At the PBEsol+DMFT level, Ir2Ni (P-3m1) shows a largest screened d-shell local moment in the paramagnetic phase of 0.162 μB, a largest instantaneous d-shell magnetic moment of 1.050 μB and a mass enhancement factor of 1.289.

At the EAM (force field) level, TiNiPd₂ (P4/mmm) (P = 9 GPa) shows a softest optical mode frequency at q = 0 (negative if unstable) of 137.6 cm^-1.

At the PBEsol level, YCuPdIn (F-43m) shows a softest optical mode frequency at q = 0 (negative if unstable) of 80.29 cm^-1.

According to SG4, NbRuGe (P6̄m2) has a volume of 15.1 Å³/atom.